Calculated properties

Q: What does r2SCAN+U give for CuBe3AlO5 [P3m1]?
A: The bulk modulus K is 207 GPa.

Task: estimate the DFT-HSE06 result for X1-La2SiO5.
Answer: calculated minimum direct band gap 6.30 eV and calculated Eg^SOC 6.22 eV
In the lab, it shows an optical gap of 4.94 eV (undoped, indirect-allowed Tauc plot, diffuse reflectance).

Task: estimate the DFT-r2SCAN result for Ga4 Hf5 O16 [No. 12].
Answer: cell volume per atom 12.2 Å^3/atom

Task: estimate the r2SCAN+rVV10 result for Ba1 Hf1 Se3 [No. 194].
Answer: magnetic moment 0.00 Bohr magnetons per atom

Q: What does DFT-PBEsol give for Po1 Ra1 [No. 221]?
A: The bulk modulus K is 31 GPa.

Task: estimate the DD-RSH-CAM result for K6CaCl8 [Fm-3m].
Answer: calculated Eg^dir − Eg (DD-RSH-CAM) 0.00 eV

Q: What does DFT-r2SCAN give for YPdGa6 [P4/mmm]?
A: The bulk modulus K is 89 GPa.

Q: What does r2SCAN+rVV10 give for Mo2 Ru1 Te4 [No. 2]?
A: The enthalpy of formation is -0.35 eV per atom.

Task: estimate the DFT-r2SCAN result for Ag4 P12 Zn1 [No. 4].
Answer: ρ_calc 4.46 g/cm³ and energy of cohesion 3.23 eV per atom

Q: What does DFT-r2SCAN give for Ti3Sn11O7 [C2/m]?
A: The ρ_calc is 6.28 g/cm³, the energy above the convex hull of competing phases is 165 meV atom⁻¹, the energy of cohesion is 4.72 eV per atom and the D(EF) is 0.28 per eV per atom.

Q: What does DFT-r2SCAN give for Ge9 Ir2 V2 [No. 44]?
A: The enthalpy of formation is -0.18 eV per atom.

Task: estimate the DFT-r2SCAN result for K3 P1 Sr2 [No. 129].
Answer: ρ_calc 1.72 g/cm³, energy above the convex hull of competing phases 139 meV atom⁻¹, energy of cohesion 1.98 eV per atom and D(EF) 0.45 per eV per atom

Q: What does DFT-r2SCAN give for Hf6 N7 Nb1 [No. 160]?
A: The rigidity modulus is 188 GPa and the elastic modulus is 461 GPa.

Task: estimate the r2SCAN+U result for Na2 Ni1 O4 Ti1(1 0 -1) surface [No. 13].
Answer: surface energy σ 0.76 J/m^2

Task: estimate the DFT-r2SCAN result for Zn5Sn3VN9 [P21].
Answer: bulk modulus K 156 GPa

Q: What does Slack's formula on r2SCAN+rVV10's elastic constants give for As5 In7 S3 [No. 160]?
A: The Slack-model lattice thermal conductivity κL at 300 K is 2.0 W/m·K.